Crystal, System, Functional, Remark, Isotropic ¹¹⁵In hyperfine coupling [MHz], Principal ¹¹⁵In hyperfine value (smallest in size) [MHz], Principal ¹¹⁵In hyperfine value (middle in size) [MHz], Principal ¹¹⁵In hyperfine value (largest in size) [MHz]
amorphous phase of In-Ga-Zn-O with 2:3:1 cation stoichiometry, "In atom (neighbours O at 2.09, 2.11, 2.12, 2.22 and 2.29 Å; nearest metal Ga at 3.13 Å; 5.04 Å from the defect) at an O vacancy holding one H (charge 0; as H on metal; the missing O was bonded to 1 In and 2 Ga; nearest metals Ga at 1.9 Å, In at 1.9 Å, Ga at 2.1 Å, Ga at 3.1 Å and Ga at 3.6 Å)", LAK on r²SCAN geometries, not checked against measurements; a learned potential made the glass; the isotropic part lacks core polarization; this form is never the stable one in HSE06, 40.4, 38.7, 39.2, 43.2